Compound, Space group, Functional, Result
V(CN2)F, Cmcm, r2SCAN+rVV10, mean Bader atomic volume of vanadium 8.8 Å3; mean Bader atomic volume of carbon 5.0 Å3; mean Bader atomic volume of nitrogen 13.5 Å3; mean Bader atomic volume of fluorine 12.4 Å3
Au4InSnBi2, Imma, r2SCAN meta-GGA, optical absorption per unit volume of a small spherical particle in water between 400 and 700 nm 7.3 μm²/μm³; optical absorption per unit volume of a small spherical particle in water between 700 and 1350 nm 1.8 μm²/μm³